At the hybrid DFT (HSE06) level, ordered Hf0.5Ti0.5B2 [P6/mmm, hexagonal] (SL with (m, n) = (1, 1)) shows a calculated band gap of 0.0 eV.